Calculated properties

[LAK on r²SCAN geometries] amorphous In-Ga-Zn oxide (In:Ga:Zn = 2:1:3), O atom (bonded to 2 In and 1 Zn; 3.10 Å from the defect) at an O vacancy (charge 0; the missing O was bonded to 1 In and 2 Zn; nearest metals Zn at 1.2 Å, In at 1.8 Å, Zn at 2.5 Å, Zn at 3.3 Å and Zn at 3.3 Å) (remark: such values missed their lab check; a learned potential made the glass): ¹⁷O NMR quadrupolar coupling parameter C_Q = 4.81 MHz
[HSE06 ΔSCF on r²SCAN geometries] amorphous In-Ga-Zn oxide (In:Ga:Zn = 3:2:1), In atom (neighbours O at 2.08, 2.11, 2.13 and 2.18 Å; H at 1.84 Å; nearest metal Zn at 3.27 Å; 1.84 Å from the defect) at an O vacancy holding one H (charge -1; as H on metal; the missing O was bonded to 4 In; nearest metals In at 1.9 Å, In at 2.1 Å, In at 2.4 Å, In at 2.9 Å and Ga at 3.5 Å) (remark: not checked against measurements; a learned potential made the glass; it may ionize in a larger cell; metals trap two of the electrons, and in HSE06 such forms are almost never as stable as charge +1; without the cell's charged background, about 0.2 eV higher per unit of positive charge): core-electron binding energy shift ΔCEBE of In 3d from the In mean in the defect-free film = -0.13 eV
[r2SCAN] F-43m phase of AlSb with Te-for-Sb substitution at 6.25% of the Sb positions (doping level 1.1×10²¹ cm⁻³), periodic array of neutral dopants, at the undoped r2SCAN+rVV10 lattice, no spin-orbit coupling (remark: not checked against measurements): εF − εc for rigid undoped-host bands at matched electron concentration = 0.271 eV, N(EF) of the undoped host with rigid bands filled to the same electron concentration = 7.4e+21 per eV per cm³
[RPBE] isolated Pt adatom on strained Cu(110) (in-plane εxx = εyy = −3%) (remark: not checked against measurements; the adatom is metastable, as it's lower once it enters or rearranges the surface): adatom migration barrier for hopping in the most favourable direction = 0.439 eV, adatom migration barrier for hopping in the second most favourable direction = 1.692 eV, adatom–surface atom exchange barrier, Eex = 0.158 eV
[ωB97X-D3(BJ)] gaseous Pt(HCOO)(CH3)(CO)2: dipole moment = 2.38 D
[PBEsol at r²SCAN's lattice] zincblende GaAs, complex formed by a N substitutional on As and a Zn substitutional on Ga, charge -1, C3v symmetry, local vibrational mode: the highest of 2, 2-fold degenerate: harmonic frequency calculated in the 64-atom host supercell with one k-point = 482 1/cm
[r2SCAN] an O vacancy with added H near the interface of amorphous Al2O3 on β-Ga2O3(-201), 3.1 Å into the amorphous Al2O3 from interface 1 (remark: one site in one model; a lower structure may be missing; not checked against measurements): binding energy (positive if bound) relative to a free H atom (Fermi level at the CBM of β-Ga2O3) = 2.78 eV
[PBEsol + defect scattering theory] monoclinic AuAl (P2₁/m), N at a vacancy of Au near Au on Al's site, replacing one 2e Al atom whose nearest neighbor is Au at 2.61 Å, cell with β = 92° (remark: not checked against measurements; less reliable, as a host atom has left its site; may depend on the cell's size): Tr(Δρ0)/(3c) (c → 0) = 35.0 μΩ cm per at.%
[PBEsol] amorphous Si₃N₄ with surface NH₂ (4.3 nm⁻²) and NH (4.3 nm⁻²), band of the N-H stretch of weakly hydrogen-bonded NH bonded to two Si (one mode per cell) at the reacting site after the step N-H* + Hf(NMe2)4 → N-Hf(NMe2)3* + HNMe2, 1.2 nm² cell (remark: one small patch, and a learned potential made the glass; the product may have lower forms): avg. bond length (stretching bonds) = 1.019 Å
[ωB97M-V/SMD//B3LYP-D4] wet-chemical oxidation of the Ge-H bond in Ge(GeH₃)F₂-H (cluster model for Ge) with aqueous PAA (peracetic acid), 3 further explicit waters, etchant at 1 mol/L, multistep oxidation (remark: this method missed its lab check): Gibbs energy change ΔG for forming the prereaction complex from the separated reactants at 25 °C = 23.3 kJ/mol, relative Gibbs energy of the intermediate adduct (25 °C, separated reactants taken as zero) = 42.7 kJ/mol, relative free energy of the product complex (PC) at 25 °C, with the sum of the isolated reactants set to zero = -368.3 kJ/mol
[HSE06] alpha-Al₂O₃ (R-3c), complex formed by a Hf substitutional on Al and a N substitutional on O, charge +1, spin 1/2, about C1 symmetry, nucleus: Al with 5 O at 1.81 to 2.04 Å and 1 N at 1.93 Å, 1.93 Å from the atom with the most spin (remark: the isotropic part lacks core polarization): principal ²⁷Al hyperfine coupling of smallest magnitude = -20.2 MHz, ²⁷Al principal hyperfine constant Aii (middle in magnitude) = -24.1 MHz, aluminum-27 A-tensor principal value with the largest magnitude = -24.2 MHz
[one-shot HSE06 on r²SCAN+rVV10 orbitals and geometries] unsupported 5-cation-layer ZrO₂ (211) slab cleaved from the antipolar Pbca phase, indexed on a 10.1 × 5.3 × 5.1 Å cell, at -3% biaxial strain, bare (remark: not checked against measurements; the k-mesh can miss a band edge): mean ionization potential (IP) of the top and bottom surfaces = 7.75 eV, EA (average of both surfaces) = 2.17 eV, calculated bandgap energy (counting any surface states) = 5.58 eV
[RPBE on rescaled rev-vdW-DF2 geometries] F out-diffusion at the Si-terminated hexagonal MoSi₂(10-11) surface, the most weakly bound atom of an adsorbed layer of 9.8 F atoms/nm² (7 per cell), with the others left on the surface, from its most stable site 2.15 to 4.3 Å deep to that up to 2.15 Å deep (remark: not checked against measurements; metastable, as a structure with a displaced host atom lies lower): overall activation barrier Ea (not ZPE-corrected) = 0.52 eV
[PBE0-D3(BJ)//ωB97X-D3(BJ)] the gas-phase ligand exchange Co(acac)2 + BCl3 → Co(acac)Cl + BCl2OC(CH3)(CHC(CH3)(O)), acac: acetylacetonate (remark: not checked against measurements): quartet-path TS enthalpy at 298 K, elementary step 2 of 2, from separated reactants = -28.9 kJ/mol
[LAK on r²SCAN geometries] C-substituted AlP (F-43m, 1.56% C occupancy on the Al site, 3.8×10²⁰ cm⁻³), periodic array of neutral dopants, at the undoped r2SCAN lattice, no spin-orbit coupling (remark: not checked against measurements): atom-projected weight of C at the conduction band edge EC = 2.2 %, conduction band edge spin splitting (minority minus majority) = 0.023 eV
[ωB97X-D3(BJ)] reactant complex (RC) of the silylation CuI(g) + Si₂Cl₆(g) → Cu(SiCl₃)(g) + SiCl₃I(g), singlet: Cu–I distance (bond broken in the reaction) = 2.38 Å, copper-iodine bond order from Mayer analysis for the bond that the reaction breaks = 1.04, Si···Si separation for the bond broken by the reaction = 2.31 Å, Mayer bond order of the Si-Si bond cleaved in the reaction = 0.90, copper–silicon distance for the bond that the reaction forms = 3.09 Å, MBO of the Cu–Si bond that forms in the reaction = 0.05
[r2SCAN] 4H-SiC (P63mc) with Te on 0.781% of the C sites (3.8×10²⁰ cm⁻³), periodic array of neutral dopants, site beside 4 Si (hexagonal), at the undoped r2SCAN lattice, site symmetry m (remark: not checked against measurements; another form is close in energy, and other methods may prefer it): average distance from Te to its nearest neighbors = 2.384 Å, shortest Te nearest-neighbor distance = 2.344 Å, longest Te nearest-neighbor bond length = 2.494 Å, Te off-center displacement = 0.16 Å, mean radius R1 of the replaced atom's first coordination shell in the dopant-free host = 1.886 Å, average linear lattice strain if the cell were allowed to relax = 0.275 %
[optB88-vdW//rev-vdW-DF2] bond-breaking step CH₃CH₂I* → CH₃CHI* + H* on chlorine-precovered molybdenum (110), 8.9 Cl nm⁻², 1.12 nm² cell (remark: the same calculation in rev-vdW-DF2 missed its lab check on clean surfaces' barriers; the layer rearranges into a higher form than its reference, and a lower one may exist; the clean surface's value is doubtful; it binds differently on the clean surface): ΔEa,app (covered − clean), with gas-phase reference states = 2.58 eV
[optB88-vdW on rev-vdW-DF2 geometries] H-terminated Ge(111) (one H per surface Ge atom), ordered monolayer of the alkene C10H20 (Ge-H* + R-CH=CH2 → Ge-CH2CH2R*, R = octyl), 3.61 molecules per nm², 1 per cell (remark: not checked against measurements): average reaction energy per adsorbate (uncoated surface and gas as reference, negative = favourable) = -2.22 eV
[HISS] In on Al's site near the interface of amorphous Al2O3 on amorphous InGa3Zn2O8, 2.3 Å into the amorphous Al2O3 from interface 2, at a site bonded to 4 O (remark: one site in one model; involves a charge at which the stack's own anions bond to each other; the same calculation in HSE06 missed its lab check): defect level (+2/0) above EV of a-InGa₃Zn₂O₈ = 1.72 eV
[PBEsol on HSE06 geometries] tetragonal SrTiO3 (I4/mcm), Pd on Ti's site, charge -2, spin 1, about Ci symmetry, nucleus: O with 1 Ti at 1.80 Å, 1 Pd at 2.12 Å and 4 Sr at 2.64 to 2.89 Å, 2.12 Å from the atom with the most spin, mean of 6 alike (remark: some of the distortion may be the host's own): ¹⁷O Fermi contact term = -40.0 MHz, anisotropic part b of the ¹⁷O hyperfine interaction (A∥ = a_iso + 2b) = -7.49 MHz, ¹⁷O quadrupole coupling constant = -2.06 MHz, Voronoi spin population of the atom = 0.095 electrons
[r²SCAN ΔSCF on r²SCAN+rVV10 geometries] bare MgO(100), N atom (bonded to C and W, and to Mg of the surface) of intact adsorbed W(NtBu)2(NMe2)2, coverage 0.57 per nm² (remark: not checked against measurements): core-level N 1s binding-energy shift (relative to N bonded to C and W in gaseous W(NtBu)2(NMe2)2) = -0.11 eV, initial-state part of the N 1s shift (relative to N bonded to C and W in gaseous W(NtBu)2(NMe2)2) = 0.64 eV, final-state (screening) part of the N 1s shift (relative to N bonded to C and W in gaseous W(NtBu)2(NMe2)2) = -0.75 eV
[HSE06] alpha-quartz SiO₂, complex formed by a Ga substitutional on Si and a Sn substitutional on Si, in its lowest form at each charge (remark: the pair may not be bound; not checked against measurements): formation energy relative to the unstrained crystal at -1.5% hydrostatic volume strain, charge -1, Fermi energy at the valence band edge = 71 meV, formation energy relative to the unstrained crystal at +1.5% hydrostatic volume strain, charge -1, Fermi energy at the valence band edge = -67 meV, formation energy at -2% (001) biaxial strain relative to the unstrained crystal, charge state -1, Fermi level at the valence band maximum = 206 meV, formation energy at +2% (001) biaxial strain relative to the unstrained crystal, charge state -1, Fermi level at the valence band maximum = -204 meV, change in defect formation energy at -1% strain under uniaxial stress along [100] for charge state -1, most favorable orientation, Fermi level at the VBM = 22 meV, change in defect formation energy at +1% strain under uniaxial stress along [100] for charge state -1, most favorable orientation, Fermi level at the VBM = -90 meV
[binary-encounter-Bethe (BEB) theory on G0W0 levels//ωB97X-D3(BJ)] gaseous RhH(PF3), name: hydrido(trifluorophosphine)rhodium (remark: not checked against measurements): total electron-impact ionization cross section at 50 eV = 12.4 Å², total electron-impact ionization cross section at 70 eV = 13.5 Å², total electron-impact ionization cross section at 100 eV = 13.7 Å², total electron-impact ionization cross section at 200 eV = 11.7 Å², total electron-impact ionization cross section at 500 eV = 7.32 Å², total electron-impact ionization cross section at 1000 eV = 4.56 Å²
[r²SCAN-D4//ωB97X-D3(BJ)] gaseous Ni(HCOO)(acac), acac: acetylacetonate (remark: the singlet is spin-contaminated, so the true gap may be twice this; a ground state's spin is unsure): singlet–triplet energy difference (singlet minus triplet) = -10.7 kJ/mol
[HSE06 on r²SCAN+rVV10 geometries] tetragonal (P42/nmc) ZrO2 with Lu on 6.25% of the cation sites and compensating vacancies on 1.56% of the O sites, clamped to the polar phase's (111) plane at +2% biaxial strain, in its own lowest orientation, one quasi-random Zr30Lu2O63 cell (remark: the same calculation in r2SCAN+rVV10 missed its lab check): relative energy (polar Pca2_1 film = 0) = 1.9 meV per formula unit
[HSE06] N_O substitutional defect near the SiO₂/Al₀.₂₅Ga₀.₇₅N interface, polar-face model, 5.5 Å into the amorphous SiO2 from interface 2, the N face, (000-1), of Al0.25Ga0.75N against SiO2, at a site bonded to 2 Si (remark: one site in one model): net spin polarization N↑ − N↓ in charge state +1 = 0.00 μ_B, shortest bond length of the N atom, to O, charge state +1 = 1.427 Å, IAO charge of the N atom, charge state +1 = -0.69 e
[ωB97X-D3(BJ)] TS of the ligand exchange B(CH₂CH₃)(CH₃)₂(g) + Zn(C₂H₅)₂(g) → B(CH₂CH₃)₂(CH₃)(g) + Zn(C₂H₅)(CH₃)(g), singlet path, step 2 of 2: magnitude of the imaginary vibrational frequency = 211 1/cm, bond length d_B–Zn of the additional bond between the two reacting species = 2.27 Å, Mayer bond order of the additional B–Zn bond between the two reactants = 0.15, Σq_Hirshfeld (atoms of reactant 1) = -0.21 e
[HSE06] monoclinic HfO₂ (P2₁/c), hafnium–oxygen divacancy, on the O site with 3 Hf neighbours at a mean 2.08 Å, net spin 0 μB at charge -2 and 1 μB at charge -3, in a metastable form at charge -2: offset ΔQ of the potential energy curve minima for charge states -2 and -3 = 3.51 amu^½ Å, maximum atomic displacement between charge states -2 and -3 = 0.17 Å
[r2SCAN] In-Zn-O in the amorphous phase (In:Zn at. ratio 1:1), H atom (neighbours In at 1.76 Å (which has 3 O), Zn at 2.09 Å (4 O); nearest O at 2.40 and 2.58 Å) at an O vacancy with one H 2.7 Å away (charge 0; as H on metal; the missing O was bonded to 2 In and 1 Zn; the metals nearest to the vacant site are In at 1.7 Å, Zn at 2.1 Å, In at 2.2 Å, In at 3.1 Å and Zn at 3.7 Å) (remark: not checked against measurements; a learned potential made the glass; this form is never the stable one in HSE06): A_iso(¹H) = 244 MHz, A_min(¹H) (hyperfine principal value of smallest magnitude) = 242 MHz, A_mid(¹H) (hyperfine principal value of intermediate magnitude) = 244 MHz, A_max(¹H) (hyperfine principal value of largest magnitude) = 245 MHz
[r2SCAN] cubic OsAl (Pm-3m), bound P–vacancy pair, with the vacancy on the Os site,, P next to 7 Os and 4 Al, one Al atom moved from its own site to a site of Os, including the vacancy's formation, P taken from P2 gas, removed Os referred to the pure element (remark: not checked against measurements): E_sol (no ZPE) = -0.59 eV, dissolution energy including zero-point vibrational energy = -0.56 eV
[PBE0-D3(BJ)//ωB97X-D3(BJ)] gas-phase addition MoO2(acac)2 + Si2H6 → Mo(SiH3O)2(acac)2, acac: acetylacetonate (remark: not checked against measurements): heat of reaction ΔH at 298 K = -220.2 kJ/mol